{"formula": "bare Si(100), with buckled dimers (p(2×2)) versus dried amorphous SiO2, with strained, exposed Si and 1.4 free OH per nm²", "case": "initial uptake of PCl3 with no inhibitor, precursor pressure of 10 Pa", "xc": "transition-state theory on r2SCAN+rVV10 (no better than guessing on published processes)", "remark": "this method missed its lab check on sticking probabilities; first steps on ideal surfaces, not a film's selectivity; one patch of a glass that a learned potential made; the limits are for a further step that takes 1 s or no time; the slab has a lower form; this approach missed its lab check on selectivity; uptake on bare Si may be too high", "lower limit of [log10 R_uptake(bare Si) − log10 R_uptake(dried SiO2)] at 400 °C": 4.2, "lower limit of [log10 R_uptake(bare Si) − log10 R_uptake(dried SiO2)] at 500 °C": 4.2, "lower limit of [log10 R_uptake(bare Si) − log10 R_uptake(dried SiO2)] at 600 °C": 4.2, "upper bound of the log10 uptake rate on bare silicon relative to dried SiO2 at 400 °C": 5.8, "upper bound of the log10 uptake rate on bare silicon relative to dried SiO2 at 500 °C": 7.3, "upper bound of the log10 uptake rate on bare silicon relative to dried SiO2 at 600 °C": 8.4}